DFT results

N_O + H near the interface of amorphous HfO₂ on amorphous InGa₃Zn₂O₈, a-InGa₃Zn₂O₈ side of interface 1, d = 2.3 Å
functional: DFT (r2SCAN)
remark: one site in one model; a metastable level in HSE06; the glass itself may hold the carrier; the passivant doesn't stay bonded at the defect; includes a wider rearrangement of the stack; its depth differs with its charge; the same calculation in HSE06 missed its lab check
thermodynamic transition level ε(+5/+4) relative to the valence band maximum of amorphous InGa₃Zn₂O₈: 1.44 eV
thermodynamic transition level ε(+4/+2) relative to the valence band maximum of amorphous InGa₃Zn₂O₈: 1.11 eV

a-InGaZnO (In:Ga:Zn = 5:1:6), hydroxyl's H at interstitial H (charge -1; with two electrons trapped on metals)
functional: DFT (r2SCAN)
remark: such values missed their lab check, which had only other elements; a learned potential made the glass; most sites may ionize in a larger cell; some sites aren't minima in HSE06; most sites include a lasting rearrangement of the glass; most sites are probably less stable than at charge +1
site-averaged ²H NMR quadrupolar coupling magnitude C_Q (8 sites whose oxygen is bonded to 1 indium and 1 zinc neighbours): 0.247 MHz
site-averaged ²H NMR quadrupolar coupling magnitude C_Q (7 sites whose oxygen is bonded to 1 indium and 2 zinc neighbours): 0.249 MHz